Simulation summary

Formula & Space group & Theory & Remark & Magnetic moment [μB/atom] \\
\hline
WMnCl₅ & C2/m & r2SCAN+U+rVV10 & - & 0.00 \\
PH₂Cl & Cmc2₁ & r2SCAN+D4 & - & 0.00 \\
V₃Li₅Te₇O₃₀ & P1 & r2SCAN+U & the magnetic order is undecided & 0.00 \\
barium squarate & I4/mcm & r²SCAN & - & 0.00 \\
U₂GeN₂ & I4/mmm & r²SCAN & the magnetic order is undecided & 0.00 \\
Li2B2Se5 & C2/c & r²SCAN & - & 0.00 \\
MgSrLi₂P₂ & P2/m & r²SCAN & - & 0.00 \\
CaBiWO₈As & I-4 & HSE06 & - & 0.00 \\
Ta₂EuNaO₆ & Fm-3m & r²SCAN & the magnetic order is undecided & 0.69 \\
defect chalcopyrite Al₂CdTe₄ & - & HSE06 & - & 0.00 \\
Sr2MgGe2O7 & P-421m & PBE0 & - & 0.00 \\
Tl₃Lu₅ & P6₃/mcm & r²SCAN & - & 0.00 \\
Co₄ZrLi & F-43m & GGA-PBE & - & 0.72 \\
Al₃PtLa & I4mm & r²SCAN & - & 0.00 \\
Al₃EuB & Pm-3m & r²SCAN & - & 0.00 \\
beryllium arsenide & I-42d & BEEF-vdW & - & 0.00 \\